At the transition-state theory on r2SCAN+rVV10 with PBEsol's prefactor level, a stepped Rh(100) surface with a single Mn adatom at a close-packed step (remark: this method missed its lab check on barriers; the program warned about an electronic state; the slab's magnetism may be an artefact; the prefactor is assumed, and may be tenfold off) shows a Γex per path for step descent at 25 °C of 4.1e-09 s⁻¹, a Γex per path for step descent at 100 °C of 6.5e-05 s⁻¹, a Γex per path for step descent at 250 °C of 4.1 s⁻¹ and a Γex per path for step descent at 400 °C of 1900 s⁻¹. At the transition-state theory on PBEsol level, a single Ti adatom at a B step (with a triangular microfacet) of Pt(111) (remark: the same calculation in r2SCAN+rVV10 missed its lab check on barriers; the adatom is metastable, as it's lower once it enters or rearranges the surface; the prefactor is assumed, and may be tenfold off; only a scale, as the barrier is under 3 kT) shows a Γex per path for step descent at 400 °C of 3.3e+11 s⁻¹. At the transition-state theory on PBEsol with r2SCAN+rVV10's prefactor level, a single Nb adatom at a close-packed step of Mo(110) (remark: the same calculation in r2SCAN+rVV10 missed its lab check on barriers; the prefactor is assumed, and may be tenfold off) shows a Γex per path for step descent at 25 °C of 22 s⁻¹, a Γex per path for step descent at 100 °C of 3400 s⁻¹, a Γex per path for step descent at 250 °C of 1.1e+06 s⁻¹ and a Γex per path for step descent at 400 °C of 2.6e+07 s⁻¹.